Calculated properties

crystal & space group & theory & average of the 4 shortest interatomic distances from the Cd site [Å] \\
\hline
HgCd7S6Se2 & Cm & GGA-PBE & 2.597 \\
Cd3S2Se & Cm & r²SCAN & 2.586 \\
cadmium metaphosphate & C2/c & GGA-PBE & 2.252 \\
Cd6STe5 & Cm & GGA-PBE & 2.820 \\
Cd3GeO4 & Cm & r²SCAN+rVV10 & 2.305 \\
CdZn3O4 & Cm & r²SCAN & 2.166 \\
MgCd7O8 & Pm & GGA-PBEsol & 2.193 \\
CdSiN2 & Cm & GGA-PBEsol & 2.182 \\
Cd4S3Se & Pm & GGA-PBEsol & 2.555 \\